DFT (LDA) run on CsCl-type CoFe, (110) facet, 12.1 Å thick film finished: workfunction = 5.1 eV
DFT-r2SCAN run on tetragonal PdZnAl4 in I422, #97, (100) facet, 6.2 Å thick film finished: workfunction = 4.5 eV
PW91 run on RhGe in Pnma, (001) surface, 6.5 Å film finished: workfunction = 4.5 eV
DFT-PBEsol run on rhombohedral PtAu in R-3m, #166, (11-20) facet, 5.6 Å thick film finished: workfunction = 5.4 eV
RPBE run on orthorhombic PdNiSi2 in Pmn2_1, #31, (010) facet, 16.1 Å thick film finished: workfunction = 4.7 eV
AM05 run on pyrite-type RuO2, (110) facet, 3.4 Å thick film finished: workfunction = 5.0 eV; vs experiment: RuO2 (P42/mnm): work function 5 eV (approximate, electrode)
DFT-r2SCAN run on monoclinic ordered Sc0.8Al0.2N in C2/m, #12, (100) facet, 9.0 Å thick film finished: workfunction = 3.4 eV
DFT (LDA) run on rhombohedral Li3Al2 in R-3m, #166, (0001) facet, 14.1 Å thick film finished: workfunction = 4.0 eV
DFT (LDA) run on monoclinic VTaTe4 in P2/m, #10, two-dimensional (2D) nanosheet, 2-layer stack (remark: doubtful) finished: workfunction = 4.8 eV
DFT-PBEsol run on TiSnSe4, two-dimensional (2D) nanosheet finished: workfunction = 5.8 eV
DFT-PBEsol run on tetragonal TiVO4 in I-4m2, #119, (100) facet, 3.7 Å thick film finished: workfunction = 4.7 eV
revPBE run on hexagonal Mg5In in P-62m, #189, (10-10) facet, 19.2 Å thick film finished: workfunction = 2.8 eV
DFT-PBE run on alpha-Bi2Pd in C2/m, (010) surface, 8.7 Å film finished: workfunction = 4.2 eV
DFT-PBE run on C54-TiSi2, (010) facet, 12.3 Å thick film finished: workfunction = 4.6 eV; vs experiment: TiSi2 (Fddd): work function 3.95 eV
PBE+D3(BJ) run on Ca2CuO3, (001)-oriented slab, thickness t ≈ 12 Å finished: workfunction = 2.7 eV
DFT-PBEsol run on orthorhombic MoP2 in Cmc2_1, #36, (010) facet, 16.7 Å thick film finished: workfunction = 4.9 eV